Computed values

Within DFT (r2SCAN), a Zn atom (bonded to 4 O; 2.75 Å from the defect) at interstitial H (charge +1; as a hydroxyl; nearest metals Ga at 2.5 Å, Zn at 2.7 Å, Zn at 2.7 Å, In at 2.8 Å and Zn at 2.8 Å) in amorphous InGaZnO4 (cooled at 3 K/ps) (remark: such values missed their lab check; a learned potential made the glass) is found to have a quadrupole coupling C_Q of ⁶⁷Zn of -18.5 MHz and a field-gradient asymmetry η of 0.52.